We ran r2SCAN on TaNi2P (Pnma) and found that its formation energy is -0.62 eV per atom. We ran r2SCAN on Li3Ni2Si2 (R-3m) (no spin) and found that its formation energy is -0.38 eV per atom.